{"compound": "Sc2RuAl", "space_group": "P4/mmm", "method": "DFT-r2SCAN", "quadrupole coupling size (Ru) [MHz]": 12.5, "highest NQR line (Ru) [MHz]": 3.76, "field gradient Vzz (Al) [×10²¹ V/m²]": 0.09, "field gradient's asymmetry (Al)": 0.00, "quadrupole coupling size (Al) [MHz]": 0.312, "highest NQR line (Al) [MHz]": 0.094}
{"compound": "BrCeSe", "space_group": "P2₁/c", "method": "r²SCAN+rVV10", "mean electron mass [m_e]": 37.00}
{"compound": "La6SbS4", "space_group": "Cmcm", "method": "r²SCAN+rVV10", "electrons per atom (filled shells, Sb 5p)": 3.7, "band centre from the Fermi level (filled shells, Sb 5p) [eV]": -2.63, "electrons per atom (filled shells, S 3p)": 4.4, "band centre from the Fermi level (filled shells, S 3p) [eV]": -4.62}
{"compound": "Ga₂InLaPd₂", "space_group": "P3̄m1", "method": "DFT-r2SCAN", "interband ε2 (3 eV)": 9.5, "interband ε2 (5 eV)": 7.7}
{"compound": "AlAu₄Ti₃", "space_group": "I4/mmm", "method": "DFT-r2SCAN", "nearest neighbours (Au–Al) [Å]": 2.73, "nearest neighbours (Ti–Au) [Å]": 2.73}
{"compound": "KHgF2", "space_group": "Pm", "method": "DFT-r2SCAN", "energy of formation [eV/atom]": -2.08}
{"compound": "beta-Cl₃NY₂", "method": "DFT-r2SCAN", "shear modulus [GPa]": 19.3, "Young's modulus [GPa]": 46.9, "Poisson ratio": 0.21, "density [g/cm³]": 3.59, "hydrostatic bulk modulus [GPa]": 19.0, "universal anisotropy index": 2.9}
{"compound": "Cs2AuH", "space_group": "Cmcm", "method": "r²SCAN+rVV10", "elastic constant (C44) [GPa]": 3.9, "elastic constant (C55) [GPa]": 11.8, "elastic constant (C66) [GPa]": 4.4}
{"compound": "Mn₃Rh₄Zr", "space_group": "Im3̄m", "method": "DFT-r2SCAN", "elastic constant (C11) [GPa]": 269, "elastic constant (C12) [GPa]": 134, "elastic constant (C44) [GPa]": 94.3}
{"compound": "CsCl-type CsI", "space_group": "Pm3̄m", "expt.": "electron mass 0.42 m_e (CsCl type, band mass, not polaron mass)", "method": "r²SCAN+rVV10", "mean electron mass [m_e]": 0.55}
{"compound": "Na2Zn3F8", "space_group": "C2/m", "method": "DFT-r2SCAN", "electrons per atom (filled shells, Zn 3d)": 10, "band centre from the valence band top (filled shells, Zn 3d) [eV]": -2.85, "electrons per atom (filled shells, F 2p)": 5.8, "band centre from the valence band top (filled shells, F 2p) [eV]": -2.44}
{"compound": "Bi₂K₃NdSe₆", "space_group": "C2/m", "method": "r²SCAN+rVV10", "remark": "4f levels left out", "energy above hull [meV/atom]": 0.0, "density [g/cm³]": 5.29, "formation energy with spin-orbit coupling [eV/atom]": -1.252}
{"compound": "BeCu₂GeTe₄", "space_group": "I4̄", "method": "r²SCAN+rVV10", "gap slope with pressure [meV/GPa]": 28.5, "calculated gap slope with log volume [eV]": -1.70, "calculated least direct gap slope with log volume [eV]": -2.69, "hydrostatic bulk modulus [GPa]": 59.7}
{"compound": "Ru₄TaZr₃", "space_group": "R3̄m", "method": "DFT-r2SCAN", "bulk modulus [GPa]": 209}
{"compound": "CaCl₆CsTl", "space_group": "P312", "method": "DFT-HSE06", "calculated band gap [eV]": 3.80}
{"compound": "RbOsCl6", "space_group": "R-3m", "method": "r²SCAN+rVV10", "energy of formation [eV/atom]": -1.15}